Computed values

r2SCAN gives an O atom (bonded to 1 In and 2 Ga; to 1 In, 2 Ga and 1 Zn without the defect; 3.44 Å from the defect) at interstitial H (charge -1; as H on metal; nearest metals Ga at 1.7 Å, Zn at 1.8 Å, Ga at 2.5 Å, In at 2.9 Å and In at 3.2 Å) in amorphous InGaZnO4 cooled from the melt at 3 K/ps (remark: such values missed their lab check; a learned potential made the glass; usually not the lowest form at this charge) a ¹⁷O quadrupole coupling constant (C_Q) of 4.50 MHz and an asymmetry parameter of the nuclear quadrupole interaction of 0.23. r2SCAN-D4//ωB97X-D3(BJ) predicts that the gas-phase dissociative ionization e⁻ + Si(nPr)Cl2 → Si(nPr)Cl + Cl⁺ + 2 e⁻ (remark: not checked against measurements) has a thermodynamic threshold (T = 0 K) of 16.75 eV.